DFT results

* Hf4NbN5 (I4/m): DFT (r2SCAN) elongation of the Wulff shape 1, degree of flatness of the equilibrium particle shape 1.02, Wulff-averaged surface energy 1.596 J/m², energy of formation of a 5 nm nanocrystal -1.585 eV per atom, sphericity Ψ of the equilibrium particle shape 0.81
* lanthanum(III) tungstate (C2/c, #15): DFT (r2SCAN) (remark: with most of the surface rearranged) elongation of the Wulff shape 1.32, degree of flatness of the equilibrium particle shape 1.07, relative area of the most exposed facet family in the Wulff construction 27 %, Wulff-averaged surface energy 0.561 J/m², energy of formation of a 5 nm nanocrystal -2.797 eV per atom, sphericity Ψ of the equilibrium particle shape 0.92
* GaMoF6 (R-3, #148): r2SCAN+U elongation of the Wulff shape 1.09, degree of flatness of the equilibrium particle shape 1, relative area of the most exposed facet family in the Wulff construction 55 %, Wulff-averaged surface energy 0.89 J/m², energy of formation of a 5 nm nanocrystal -2.769 eV per atom, sphericity Ψ of the equilibrium particle shape 0.91
* Sr6In2O (Fm-3m): r2SCAN+rVV10 (remark: with most of the surface rearranged) elongation of the Wulff shape 1, degree of flatness of the equilibrium particle shape 1, Wulff-averaged surface energy 0.623 J/m², energy of formation of a 5 nm nanocrystal -0.777 eV per atom, sphericity Ψ of the equilibrium particle shape 0.98
* Sr2CuO4 (I4/mmm): DFT (r2SCAN) elongation of the Wulff shape 1, degree of flatness of the equilibrium particle shape 1.43, relative area of the most exposed facet family in the Wulff construction 42 %, Wulff-averaged surface energy 0.838 J/m², energy of formation of a 5 nm nanocrystal -1.927 eV per atom, sphericity Ψ of the equilibrium particle shape 0.87
* layered perovskite Sr2RuO4 (I4/mmm): DFT (r2SCAN) elongation of the Wulff shape 1, degree of flatness of the equilibrium particle shape 1.17, relative area of the most exposed facet family in the Wulff construction 40 %, Wulff-averaged surface energy 0.932 J/m², energy of formation of a 5 nm nanocrystal -2.241 eV per atom
* InAsS (P21/m, #11): r2SCAN+rVV10 elongation of the Wulff shape 1.59, degree of flatness of the equilibrium particle shape 1.16, Wulff-averaged surface energy 0.549 J/m², energy of formation of a 5 nm nanocrystal -0.362 eV per atom, sphericity Ψ of the equilibrium particle shape 0.90
* ScIn2 (Cmmm): r2SCAN+rVV10 elongation of the Wulff shape 1.04, degree of flatness of the equilibrium particle shape 1.05, Wulff-averaged surface energy 1.102 J/m², energy of formation of a 5 nm nanocrystal -0.288 eV per atom, sphericity Ψ of the equilibrium particle shape 0.93
* Zr8N7 (C2/m, #12): DFT (r2SCAN) elongation of the Wulff shape 1, degree of flatness of the equilibrium particle shape 1.012, relative area of the most exposed facet family in the Wulff construction 63 %, Wulff-averaged surface energy 1.65 J/m², energy of formation of a 5 nm nanocrystal -1.643 eV per atom, sphericity Ψ of the equilibrium particle shape 0.82
* nevskite (bismuth monoselenide): r2SCAN+D4 elongation of the Wulff shape 1, degree of flatness of the equilibrium particle shape 3.43, relative area of the most exposed facet family in the Wulff construction 64 %, Wulff-averaged surface energy 0.26 J/m², energy of formation of a 5 nm nanocrystal -0.278 eV per atom, sphericity Ψ of the equilibrium particle shape 0.71
* LiRhGe4 (I4/mcm, #140): r2SCAN+rVV10 elongation of the Wulff shape 1, degree of flatness of the equilibrium particle shape 1.1, relative area of the most exposed facet family in the Wulff construction 33 %, Wulff-averaged surface energy 0.99 J/m², energy of formation of a 5 nm nanocrystal -0.135 eV per atom, sphericity Ψ of the equilibrium particle shape 0.95
* TiNb6Mo3 (P21/m, #11): DFT (r2SCAN) elongation of the Wulff shape 1.01, degree of flatness of the equilibrium particle shape 1.01, Wulff-averaged surface energy 2.528 J/m², energy of formation of a 5 nm nanocrystal 0.268 eV per atom, sphericity Ψ of the equilibrium particle shape 0.95